Simulation summary

compound  space group  theory  remark  ω_max(Γ) [cm^-1]
ordered AlP0.25As0.75  Amm2  PBEsol  without LO-TO splitting  400